DFT results

Crystal  Symmetry  System  Method  Remark  Result
As1 Ga2 In1 P2  Cm, monoclinic  -  HSE06@PBE  -  calculated widest DOS gap near the Fermi level EF 1.488 eV; calculated occupied-unoccupied gap 1.488 eV
Ge3Si2C  P3m1  -  r2SCAN meta-GGA  -  a-axis lattice constant 3.686 Å; lattice parameter c 9.182 Å
Ni3 Ru3 Sc1 Zr1  P-4m2, tetragonal  -  MS2  doubtful: it includes the strain energy of another functional's geometry  E_form -0.23 eV atom⁻¹
zinc-blende HgSe  F-43m  (110) surface, 11.1 Å film  GGA-PBEsol  doubtful: it includes the strain energy of another functional's geometry  surface energy 0.20 J/m^2
Se1 Tl1(10-10) surface  P63/mmc, hexagonal  9.0 Å film  GGA-PBE  -  WF 4.72 eV
CsCl-type RuAl  -  Al-site Cd, 1 in 16  GGA-PBEsol  -  a-axis lattice constant 2.990 Å; average of the 8 shortest interatomic distances from the doping site 2.640 Å; volumetric strain based on volume per atom 1.405 %
WMoSb2  P-6m2  (11-20) surface, 7.1 Å film  GGA-PBE  -  mean nearest-neighbour (NN) spacing 2.542 Å; z_max − z_min of the slab's atomic positions 6.854 Å; smallest interatomic separation 2.267 Å
willemite-II Si3N4  -  neutral N self-interstitial, 28-atom cell, N-rich  rSCAN  doubtful: it includes the strain energy of another functional's geometry  formation energy 5.21 eV